rev-vdW-DF2 gives the reaction 2 Co(acac)2(g) + 9 Al(N(CH3)2)3(g) → Co2Al9(s) + 4 CH3CHCH2(g) + 19 CH3NCH2(g) + 4 C2H4(g) + 8 HCN(g) + 8 CO(g) + 47/2 H2(g) (acac: acetylacetonate) (remark: this method missed its lab check, putting depositions too far uphill) a ΔE_elec of reaction of 56.27 eV, a reaction Gibbs energy at 200 °C with all gaseous species at partial pressures of 1 bar of 8.89 eV, a reaction Gibbs energy at 300 °C with all gaseous species at partial pressures of 1 bar of 0.68 eV and a reaction Gibbs energy at 400 °C with all gaseous species at partial pressures of 1 bar of -7.57 eV. RPBE//rev-vdW-DF2 gives the reaction Ru(C2H5)Cp(CO)2(g) + 7 NH3(g) → Ru(s) + 7 HCN(g) + 2 CO(g) + 12 H2(g) (remark: this method missed its lab check, putting depositions too far uphill) a ΔE_elec of reaction of 15.74 eV, a reaction Gibbs energy at 200 °C with all gaseous species at partial pressures of 1 bar of 4.55 eV, a reaction Gibbs energy at 300 °C with all gaseous species at partial pressures of 1 bar of 2.82 eV and a reaction Gibbs energy at 400 °C with all gaseous species at partial pressures of 1 bar of 1.06 eV. rev-vdW-DF2 gives the reaction Rh(acac)(cod)(g) + 53/2 O3(g) → Rh(s) + 13 CO2(g) + 7 H2(g) + 53/2 O2(g) + 5/2 H2O(g) (acac: acetylacetonate, cod: 1,5-cyclooctadiene) (remark: this method missed its lab check, putting depositions too far uphill) a ΔE_elec of reaction of -86.81 eV, a reaction Gibbs energy at 200 °C with all gaseous species at partial pressures of 1 bar of -102.02 eV, a reaction Gibbs energy at 300 °C with all gaseous species at partial pressures of 1 bar of -105.01 eV and a reaction Gibbs energy at 400 °C with all gaseous species at partial pressures of 1 bar of -107.95 eV. optB88-vdW//rev-vdW-DF2 gives the reaction Ti(N(CH3)2)2Cl2(g) + 11/3 [Al(CH3)2Cl]2(g) + 9/2 H2(g) → Al3Ti(s) + 11/3 Al(CH3)Cl2(g) + 2/3 AlCl3(g) + 2 CH3NCH2(g) + 11 CH4(g) (remark: this method missed its lab check, putting depositions too far uphill) a ΔE_elec of reaction of 1.43 eV, a reaction Gibbs energy at 200 °C with all gaseous species at partial pressures of 1 bar of -3.22 eV, a reaction Gibbs energy at 300 °C with all gaseous species at partial pressures of 1 bar of -4.24 eV and a reaction Gibbs energy at 400 °C with all gaseous species at partial pressures of 1 bar of -5.22 eV. r²SCAN+rVV10//rev-vdW-DF2 predicts that the reaction Co(acac)3(g) + Si2Cl6(g) + 15/2 H2(g) → CoSi2(s) + 2 CH2CO(g) + 5 C2H4(g) + CO(g) + 6 HCl(g) + 3 H2O(g) (acac: acetylacetonate) (remark: this method missed its lab check, putting depositions too far uphill) has a ΔE_elec of reaction of 10.34 eV, a reaction Gibbs energy at 200 °C with all gaseous species at partial pressures of 1 bar of 3.90 eV, a reaction Gibbs energy at 300 °C with all gaseous species at partial pressures of 1 bar of 2.56 eV and a reaction Gibbs energy at 400 °C with all gaseous species at partial pressures of 1 bar of 1.24 eV. r²SCAN+rVV10//rev-vdW-DF2 predicts that the reaction 16 TiAl(s) + TiCpCl3(g) → 8 TiAl2(s) + 3/2 TiCl2(s) + 5/2 TiH2(s) + 5 TiC(s) (remark: this method missed its lab check, putting depositions too far uphill) has a ΔE_elec of reaction of -12.79 eV, a reaction Gibbs energy at 200 °C with all gaseous species at partial pressures of 1 bar of -11.48 eV, a reaction Gibbs energy at 300 °C with all gaseous species at partial pressures of 1 bar of -11.11 eV and a reaction Gibbs energy at 400 °C with all gaseous species at partial pressures of 1 bar of -10.76 eV. rev-vdW-DF2 gives the reaction Ni(acac)2(g) + 4 SiH3Cl(g) → NiSi2(s) + 2 SiCl2(g) + 3 C2H2(g) + 4 CO(g) + 10 H2(g) (acac: acetylacetonate) (remark: this method missed its lab check, putting depositions too far uphill) a ΔE_elec of reaction of 14.56 eV, a reaction Gibbs energy at 200 °C with all gaseous species at partial pressures of 1 bar of 3.65 eV, a reaction Gibbs energy at 300 °C with all gaseous species at partial pressures of 1 bar of 1.73 eV and a reaction Gibbs energy at 400 °C with all gaseous species at partial pressures of 1 bar of -0.21 eV. RPBE//rev-vdW-DF2 gives the reaction Ni(CH2CHCH2)2(g) + AlI3(g) → NiAl(s) + 3 C2H2(g) + 1/2 H2(g) + 3 HI(g) (remark: this method missed its lab check, putting depositions too far uphill) a ΔE_elec of reaction of 7.26 eV, a reaction Gibbs energy at 200 °C with all gaseous species at partial pressures of 1 bar of 3.52 eV, a reaction Gibbs energy at 300 °C with all gaseous species at partial pressures of 1 bar of 2.88 eV and a reaction Gibbs energy at 400 °C with all gaseous species at partial pressures of 1 bar of 2.23 eV. RPBE//rev-vdW-DF2 gives the reaction Ir(EtCp)(CO)2(g) → Ir(s) + cyclo[C(CHCH3)CHCHCHCH](g) + 2 CO(g) + 1/2 H2(g) (remark: this method missed its lab check, putting depositions too far uphill) a ΔE_elec of reaction of 2.29 eV, a reaction Gibbs energy at 200 °C with all gaseous species at partial pressures of 1 bar of 0.26 eV, a reaction Gibbs energy at 300 °C with all gaseous species at partial pressures of 1 bar of -0.11 eV and a reaction Gibbs energy at 400 °C with all gaseous species at partial pressures of 1 bar of -0.47 eV. r²SCAN+rVV10//rev-vdW-DF2 gives the reaction Ru(s) + Al(CH3)3(g) → RuAl(s) + 3/4 C(s) + 9/4 CH4(g) (remark: this method missed its lab check, putting depositions too far uphill) a ΔE_elec of reaction of -2.71 eV, a reaction Gibbs energy at 200 °C with all gaseous species at partial pressures of 1 bar of -3.04 eV, a reaction Gibbs energy at 300 °C with all gaseous species at partial pressures of 1 bar of -3.11 eV and a reaction Gibbs energy at 400 °C with all gaseous species at partial pressures of 1 bar of -3.17 eV. RPBE//rev-vdW-DF2 predicts that the reaction 3 CoSi(s) + Si3H8(g) → 3 CoSi2(s) + 4 H2(g) (remark: not checked against measurements) has a ΔE_elec of reaction of -0.65 eV, a reaction Gibbs energy at 200 °C with all gaseous species at partial pressures of 1 bar of -2.11 eV, a reaction Gibbs energy at 300 °C with all gaseous species at partial pressures of 1 bar of -2.38 eV and a reaction Gibbs energy at 400 °C with all gaseous species at partial pressures of 1 bar of -2.65 eV. rev-vdW-DF2 gives the reaction 3 Al(N(CH3)2)3(g) + Ni(CH2CHCH2)Cp(g) → NiAl3(s) + 17/5 CpH(g) + 9 HCN(g) + 173/10 H2(g) (remark: this method missed its lab check, putting depositions too far uphill) a ΔE_elec of reaction of 22.90 eV, a reaction Gibbs energy at 200 °C with all gaseous species at partial pressures of 1 bar of 1.78 eV, a reaction Gibbs energy at 300 °C with all gaseous species at partial pressures of 1 bar of -1.72 eV and a reaction Gibbs energy at 400 °C with all gaseous species at partial pressures of 1 bar of -5.24 eV. r²SCAN+rVV10//rev-vdW-DF2 predicts that the reaction Ta(CH3)3Cl2(g) + 2 SiCl4(g) + 13/2 H2(g) → TaSi2(s) + 3 CH4(g) + 10 HCl(g) (remark: this method missed its lab check, putting depositions too far uphill) has a ΔE_elec of reaction of 4.06 eV, a reaction Gibbs energy at 200 °C with all gaseous species at partial pressures of 1 bar of 1.98 eV, a reaction Gibbs energy at 300 °C with all gaseous species at partial pressures of 1 bar of 1.49 eV and a reaction Gibbs energy at 400 °C with all gaseous species at partial pressures of 1 bar of 1.02 eV. r²SCAN+rVV10//rev-vdW-DF2 predicts that the reaction 4/3 Al(N(CH3)2)3(g) + 1/2 [RhCl(CO)2]2(g) → RhAl(s) + 1/3 AlCl3(g) + 4 CH3NCH2(g) + 2 CO(g) + 2 H2(g) (remark: this method missed its lab check, putting depositions too far uphill) has a ΔE_elec of reaction of 4.73 eV, a reaction Gibbs energy at 200 °C with all gaseous species at partial pressures of 1 bar of -0.66 eV, a reaction Gibbs energy at 300 °C with all gaseous species at partial pressures of 1 bar of -1.61 eV and a reaction Gibbs energy at 400 °C with all gaseous species at partial pressures of 1 bar of -2.56 eV. optB88-vdW//rev-vdW-DF2 gives the reaction Ru(tmm)(CO)3(g) + 1/3 Si3H8(g) → RuSi(s) + 2 C2H4(g) + 3 CO(g) + 1/3 H2(g) (tmm: trimethylenemethane) (remark: this method missed its lab check, putting depositions too far uphill) a ΔE_elec of reaction of 1.37 eV, a reaction Gibbs energy at 200 °C with all gaseous species at partial pressures of 1 bar of -1.49 eV, a reaction Gibbs energy at 300 °C with all gaseous species at partial pressures of 1 bar of -2.06 eV and a reaction Gibbs energy at 400 °C with all gaseous species at partial pressures of 1 bar of -2.62 eV. r²SCAN+rVV10//rev-vdW-DF2 predicts that the reaction of Mo(CH2CHCH2)4 gas with 6 O2 gas to form solid molybdenum, 12 CO(g) and 10 H2(g) (remark: this method missed its lab check, putting depositions too far uphill) has a ΔE_elec of reaction of -7.80 eV, a reaction Gibbs energy at 200 °C with all gaseous species at partial pressures of 1 bar of -20.54 eV, a reaction Gibbs energy at 300 °C with all gaseous species at partial pressures of 1 bar of -22.70 eV and a reaction Gibbs energy at 400 °C with all gaseous species at partial pressures of 1 bar of -24.87 eV. optB88-vdW//rev-vdW-DF2 gives the reaction Pt(acac)2(g) + SiH4(g) → PtSi(s) + 2 CH3C(O)CHCCH2(g) + H2(g) + 2 H2O(g) (acac: acetylacetonate) (remark: this method missed its lab check, putting depositions too far uphill) a ΔE_elec of reaction of 1.03 eV, a reaction Gibbs energy at 200 °C with all gaseous species at partial pressures of 1 bar of -1.60 eV, a reaction Gibbs energy at 300 °C with all gaseous species at partial pressures of 1 bar of -2.11 eV and a reaction Gibbs energy at 400 °C with all gaseous species at partial pressures of 1 bar of -2.63 eV. r²SCAN+rVV10//rev-vdW-DF2 predicts that the reaction Rh(hfac)(CO)2(g) → RhF3(s) + 4 C(s) + CHF3(g) + 2 CO2(g) (hfac: hexafluoroacetylacetonate) (remark: this method missed its lab check, putting depositions too far uphill) has a ΔE_elec of reaction of -2.92 eV, a reaction Gibbs energy at 200 °C with all gaseous species at partial pressures of 1 bar of -3.97 eV, a reaction Gibbs energy at 300 °C with all gaseous species at partial pressures of 1 bar of -4.17 eV and a reaction Gibbs energy at 400 °C with all gaseous species at partial pressures of 1 bar of -4.37 eV. optB88-vdW//rev-vdW-DF2 predicts that the reaction 1/2 [RhCl(CO)2]2(g) + 4 SiH2Cl2(g) → RhSi(s) + 3 SiHCl3(g) + 2 CO(g) + 5/2 H2(g) (remark: this method missed its lab check, putting depositions too far uphill) has a ΔE_elec of reaction of -0.91 eV, a reaction Gibbs energy at 200 °C with all gaseous species at partial pressures of 1 bar of -2.69 eV, a reaction Gibbs energy at 300 °C with all gaseous species at partial pressures of 1 bar of -3.02 eV and a reaction Gibbs energy at 400 °C with all gaseous species at partial pressures of 1 bar of -3.35 eV. optB88-vdW//rev-vdW-DF2 gives the reaction 8 Al(CH3CH(CH2)CH3)3(g) + Ta(CH3)3Cl2(g) → Al3Ta(s) + 3 Al(CH3CH(CH2)CH3)2(CH3)(g) + 2 Al(CH3CH(CH2)CH3)2Cl(g) + 14 CH3C(CH2)CH3(g) + 7 H2(g) (remark: this method missed its lab check, putting depositions too far uphill) a ΔE_elec of reaction of 7.82 eV, a reaction Gibbs energy at 200 °C with all gaseous species at partial pressures of 1 bar of -6.39 eV, a reaction Gibbs energy at 300 °C with all gaseous species at partial pressures of 1 bar of -8.93 eV and a reaction Gibbs energy at 400 °C with all gaseous species at partial pressures of 1 bar of -11.47 eV. RPBE//rev-vdW-DF2 predicts that the reaction 3 RhCl(PF3)2(g) + 11/6 Si3H8(g) → Rh3Si4(s) + 6 PF3(g) + 3/2 SiCl2(g) + 22/3 H2(g) (remark: this method missed its lab check, putting depositions too far uphill) has a ΔE_elec of reaction of -5.06 eV, a reaction Gibbs energy at 200 °C with all gaseous species at partial pressures of 1 bar of -11.36 eV, a reaction Gibbs energy at 300 °C with all gaseous species at partial pressures of 1 bar of -12.52 eV and a reaction Gibbs energy at 400 °C with all gaseous species at partial pressures of 1 bar of -13.67 eV. optB88-vdW//rev-vdW-DF2 gives the reaction Sc(Me-amd)3(g) + 3 Al(C2H5)3(g) → Al3Sc(s) + 3 CH3CHNCH3(g) + 9 C2H4(g) + 3 HCN(g) + 6 H2(g) (Me-amd: N,N'-dimethylacetamidinate) (remark: this method missed its lab check, putting depositions too far uphill) a ΔE_elec of reaction of 16.32 eV, a reaction Gibbs energy at 200 °C with all gaseous species at partial pressures of 1 bar of 3.43 eV, a reaction Gibbs energy at 300 °C with all gaseous species at partial pressures of 1 bar of 1.16 eV and a reaction Gibbs energy at 400 °C with all gaseous species at partial pressures of 1 bar of -1.10 eV. rev-vdW-DF2 gives the reaction 7/2 IrSi(s) + Ir(acac)(CO)2(g) → 3/2 Ir3Si(s) + 2 SiO2(s) + 21/4 C(s) + 7/4 CH4(g) (acac: acetylacetonate) (remark: this method missed its lab check, putting depositions too far uphill) a ΔE_elec of reaction of -9.79 eV, a reaction Gibbs energy at 200 °C with all gaseous species at partial pressures of 1 bar of -9.43 eV, a reaction Gibbs energy at 300 °C with all gaseous species at partial pressures of 1 bar of -9.35 eV and a reaction Gibbs energy at 400 °C with all gaseous species at partial pressures of 1 bar of -9.25 eV. r²SCAN+rVV10//rev-vdW-DF2 gives the reaction CO(g) → 1/2 C(s) + 1/2 CO2(g) (remark: not checked against measurements) a ΔE_elec of reaction of -1.33 eV, a reaction Gibbs energy at 200 °C with all gaseous species at partial pressures of 1 bar of -0.83 eV, a reaction Gibbs energy at 300 °C with all gaseous species at partial pressures of 1 bar of -0.73 eV and a reaction Gibbs energy at 400 °C with all gaseous species at partial pressures of 1 bar of -0.64 eV.